DFT results

trigonal ordered CdSe0.5Te0.5 [P3m1], at 8 GPa by bond-order (force field) => atomic volume 27 Å3/atom
trigonal MgGe2SnTe5 [P3m1], uniaxial strain ε = -1.5% along [0001] by rev-vdW-DF2 => avg. transverse strain ε_T 0.550 %
tetragonal strontium zirconate [P4/mmm], lattice fixed to that of SrRuO3 by DFT (PBE) => average nearest-neighbour interatomic distance 2.142 angstrom, ⟨d⟩ from the Zr site to its 6 NNs 1.984 angstrom
rhombohedral PbCdSe2 [R-3m] by DFT (PBE) => ΔH_f -0.5 eV per atom
monoclinic ZrTa2CN2 [Cm] by SevenNet-l3i5 (machine-learned potential) => atomic volume 13 Å3/atom
orthorhombic NiCoFe2 [Pmmm], uniaxial strain ε = -0.5% along [010] by DFT (PBEsol) => magnetic moment per atom 1.8 μB per atom
monoclinic PtSnS4 [P2/m] by PBE+D3(BJ) => electron effective mass 0.45 m₀
Sn4SiGe3 [Cm], +1.5% biaxial strain in the (001) plane by PW91 => calculated band gap E_g 0.0 eV
monoclinic Mn2Cr2RbO8 [C2/m] by PBE+U => atomic volume 11 Å3/atom
marcasite-type ruthenium diantimonide [Pnnm], (100) in-plane biaxial strain of +1.5%, no out-of-plane cell relaxation by DFT (PBE) (remark: without LO-TO splitting) => top zone-centre optical mode 220 1/cm
tetragonal NbTi4N5 [I4/m] by PET-OMat-S (machine-learned potential) => atomic volume 10 Å3/atom
WSSe, sheet, uniaxially strained by +1% along a shortest lattice vector by vdW-DF-C09 => conduction band minimum below the vacuum level 3.7 eV
Ga4SeS3 [P3m1], at 4 GPa by PBE+D3(BJ) => atomic volume 20 Å3/atom
rhombohedral InSbSe2Te [R3m], -2% (0001) biaxial strain by PBEsol+D3(BJ) => E_strain 5.885 meV atom⁻¹, average in-plane stress (tensile positive) -1.785 GPa
tetragonal Cu2Au [I4/mmm], uniaxial strain ε = -1% along [110] by EAM (force field) => atomic volume 13 Å3/atom
tetragonal BaKI3 [P4/mbm] by DFT (r2SCAN) => atomic volume 55 Å3/atom